Simulation summary

Formula & Symmetry & Functional & Result \\
\hline
C$_{6}$H$_{18}$B$_{3}$Cl$_{6}$N$_{3}$Si$_{3}$ & R3c & SevenNet-0+D3(BJ) (machine-learned potential) & elastic stiffness coefficient c$_{44}$ 5.73 GPa; Voigt-Reuss-Hill Poisson ratio ν$_{VRH}$ 0.272 \\
K$_{4}$Na$_{2}$AsBi & P-6m2 & DFT-PBEsol & elastic stiffness coefficient c$_{44}$ 8.18 GPa; Voigt-Reuss-Hill Poisson ratio ν$_{VRH}$ 0.245; longitudinal acoustic velocity (polycrystalline average) 3.118 km s⁻¹; shear sound speed (polycrystalline) 1.812 km s⁻¹; θ$_{D}$ from the mean sound velocity 182.7 K \\
Cr3HfCN3 & P4/mmm & PET-OMat-S (machine-learned potential) & elastic stiffness coefficient c$_{44}$ 99.35 GPa; Voigt-Reuss-Hill Poisson ratio ν$_{VRH}$ 0.270; longitudinal acoustic velocity (polycrystalline average) 6.802 km s⁻¹; shear sound speed (polycrystalline) 3.820 km s⁻¹; θ$_{D}$ from the mean sound velocity 588.7 K \\
ordered In$_{0.8}$Ga$_{0.2}$Sb$_{0.8}$As$_{0.2}$ & I-4m2 & DFT-PBEsol & elastic stiffness coefficient c$_{44}$ 29.15 GPa; Voigt-Reuss-Hill Poisson ratio ν$_{VRH}$ 0.291; empirical-model Hv 3.380 GPa; longitudinal acoustic velocity (polycrystalline average) 3.672 km s⁻¹; shear sound speed (polycrystalline) 1.992 km s⁻¹; θ$_{D}$ from the mean sound velocity 208.2 K \\